Computed values

VW3 [Pm-3n], (111) surface; DFT-r2SCAN; WF 4.18 eV
TiVC2 [Pmmn], (010) surface; DFT-PBEsol; WF 4.16 eV
CsNb3Se3 [#11], (10-1) slab; DFT-r2SCAN; WF 3.24 eV
aurostibite (gold diantimonide), (100) slab; r2SCAN+rVV10; WF 4.62 eV
KCu4Se3 [#123], (102) slab; DFT-r2SCAN; WF 4.58 eV
Cu2SCl [I-42d], (102) surface; DFT-r2SCAN; WF 5.77 eV
KBaCu2Sb2 [#58], (010) slab; r2SCAN+rVV10; WF 1.39 eV
CsAu2Zn [#166], (10-17) slab; DFT-r2SCAN; WF 2.34 eV